First-principles data

PbHg₂ZnTe₄ (Pmm2, no. 25) by SevenNet-0 (machine-learned potential) -> wavenumber of the lowest-lying optical phonon at the Brillouin zone centre (negative if imaginary) 17.08 cm⁻¹
Ga₃AlAs₂Bi₂ (Cm, no. 8) by PBEsol -> wavenumber of the lowest-lying optical phonon at the Brillouin zone centre (negative if imaginary) 31.80 cm⁻¹
SiGe₃ (P4̄m2, no. 115), (001) in-plane biaxial strain of +3.6%, no out-of-plane cell relaxation by GFN1-xTB (tight binding) -> wavenumber of the lowest-lying optical phonon at the Brillouin zone centre (negative if imaginary) 80.38 cm⁻¹
LiSbO₃ (R3̄, no. 148) by PBEsol -> wavenumber of the lowest-lying optical phonon at the Brillouin zone centre (negative if imaginary) 137.9 cm⁻¹, average electronic part of the relative permittivity 3.656, n∞ (orientational average) 1.912, Δn (ne − no) -0.213
WMoTe₄, ultrathin sheet, -1.6% in-plane biaxial strain by PET-OMat-S (machine-learned potential) -> wavenumber of the lowest-lying optical phonon at the Brillouin zone centre (negative if imaginary) 73.28 cm⁻¹
LuVHg (I4mm, no. 107) by PET-OMat-S (machine-learned potential) (remark: not the ground state) -> wavenumber of the lowest-lying optical phonon at the Brillouin zone centre (negative if imaginary) 88.30 cm⁻¹
WSSe, sheet, -1% biaxial strain in its plane by PBEsol -> wavenumber of the lowest-lying optical phonon at the Brillouin zone centre (negative if imaginary) 202.8 cm⁻¹
B20 CoSi (P213), +4.5% shear strain between [001] and [110] by GFN1-xTB (tight binding) -> wavenumber of the lowest-lying optical phonon at the Brillouin zone centre (negative if imaginary) 160.9 cm⁻¹
BaCaSn₂O₆ (Amm2, no. 38) by SevenNet-0 (machine-learned potential) -> wavenumber of the lowest-lying optical phonon at the Brillouin zone centre (negative if imaginary) 61.76 cm⁻¹
GeTiO4 (P63mc) by r²SCAN+D3(BJ) -> wavenumber of the lowest-lying optical phonon at the Brillouin zone centre (negative if imaginary) -65.70 cm⁻¹, average electronic part of the relative permittivity 2.513, n∞ (orientational average) 1.585, Δn (ne − no) 0.003
1T-HfS₂, (0001) in-plane biaxial strain of +3%, no out-of-plane cell relaxation by PBE+D3(BJ) -> wavenumber of the lowest-lying optical phonon at the Brillouin zone centre (negative if imaginary) 146.7 cm⁻¹
MgNiS₂ (Fd3̄m, no. 227) by PET-OMat-S (machine-learned potential) -> wavenumber of the lowest-lying optical phonon at the Brillouin zone centre (negative if imaginary) 96.42 cm⁻¹
L12 Ni₃Si, (001) in-plane biaxial strain of +2%, no out-of-plane cell relaxation by GFN1-xTB (tight binding) -> wavenumber of the lowest-lying optical phonon at the Brillouin zone centre (negative if imaginary) -91.22 cm⁻¹
SnSi₁₁ (P3m1, no. 156) by SevenNet-l3i5 (machine-learned potential) -> wavenumber of the lowest-lying optical phonon at the Brillouin zone centre (negative if imaginary) 47.63 cm⁻¹
TaVW2 (P2/m) by PBE -> wavenumber of the lowest-lying optical phonon at the Brillouin zone centre (negative if imaginary) 131.8 cm⁻¹
NaAuTe (P6₃/mmc, no. 194), -1% [0001] uniaxial strain by vdW-DF -> wavenumber of the lowest-lying optical phonon at the Brillouin zone centre (negative if imaginary) -26.00 cm⁻¹
Mn2Fe5Ni (Amm2) by PET-OMat-S (machine-learned potential) -> wavenumber of the lowest-lying optical phonon at the Brillouin zone centre (negative if imaginary) 128.1 cm⁻¹
La₃CoBr₃ (Pm3̄m, no. 221) by PET-OMat-S (machine-learned potential) -> wavenumber of the lowest-lying optical phonon at the Brillouin zone centre (negative if imaginary) -48.13 cm⁻¹
stannite Ag₂ZnSnS₄, strained +3.6% in shear between [110] and [001] by SevenNet-l3i5+D3(BJ) (machine-learned potential) -> wavenumber of the lowest-lying optical phonon at the Brillouin zone centre (negative if imaginary) 44.39 cm⁻¹
InN, biaxially strained by -2.25% in the (101̄0) plane by GFN1-xTB (tight binding) -> wavenumber of the lowest-lying optical phonon at the Brillouin zone centre (negative if imaginary) 65.87 cm⁻¹
fluorite-type NiSi₂ by PBE -> wavenumber of the lowest-lying optical phonon at the Brillouin zone centre (negative if imaginary) 297.3 cm⁻¹
Al₂O₃ (R3m, no. 160) by PBE -> wavenumber of the lowest-lying optical phonon at the Brillouin zone centre (negative if imaginary) 220.3 cm⁻¹
LuScO3 (P3m1) by PBEsol -> wavenumber of the lowest-lying optical phonon at the Brillouin zone centre (negative if imaginary) 144.2 cm⁻¹, average electronic part of the relative permittivity 4.921, n∞ (orientational average) 2.218, Δn (ne − no) -0.069
t-Te, (101̄0) in-plane biaxial strain of -1.5%, no out-of-plane cell relaxation by LDA -> wavenumber of the lowest-lying optical phonon at the Brillouin zone centre (negative if imaginary) 79.41 cm⁻¹
Pb2Si3CGe4 (R3m) by PET-MAD-S 1.6 (machine-learned potential) -> wavenumber of the lowest-lying optical phonon at the Brillouin zone centre (negative if imaginary) 23.66 cm⁻¹
hexagonal LaBr₃ (P6₃/m, no. 176) by PBE -> wavenumber of the lowest-lying optical phonon at the Brillouin zone centre (negative if imaginary) 66.22 cm⁻¹, average electronic part of the relative permittivity 4.391, n∞ (orientational average) 2.095, Δn (ne − no) 0.111; vs experimental value: LaBr3 (P63/m): refractive index = 2.05 (Ce-doped)
NbMoN₂ (P3̄m1, no. 164) by PET-OMat-S (machine-learned potential) -> wavenumber of the lowest-lying optical phonon at the Brillouin zone centre (negative if imaginary) 161.6 cm⁻¹
In₂GaAlS₆ (P6̄m2, no. 187) by PBEsol -> wavenumber of the lowest-lying optical phonon at the Brillouin zone centre (negative if imaginary) -122.1 cm⁻¹
LiNbO₃ (Amm2, no. 38) by PBEsol -> wavenumber of the lowest-lying optical phonon at the Brillouin zone centre (negative if imaginary) -147.0 cm⁻¹, average electronic part of the relative permittivity 4.926, n∞ (orientational average) 2.220; vs experimental value: LiNbO3 (R3c): electronic permittivity = 4.5 (single crystal, at 1060 nm, square of refractive index at 1.06 um), refractive index = 2.2 (average index)
ScAlP₂ (P3m1, no. 156), under an applied pressure of 2 GPa by PBE -> wavenumber of the lowest-lying optical phonon at the Brillouin zone centre (negative if imaginary) 67.76 cm⁻¹, average electronic part of the relative permittivity 8.829, n∞ (orientational average) 2.971
Sn6O (P-31m) by PBEsol -> wavenumber of the lowest-lying optical phonon at the Brillouin zone centre (negative if imaginary) -97.27 cm⁻¹
Sc₄AlN₅ (I4/mmm, no. 139) by SevenNet-l3i5 (machine-learned potential) -> wavenumber of the lowest-lying optical phonon at the Brillouin zone centre (negative if imaginary) -170.0 cm⁻¹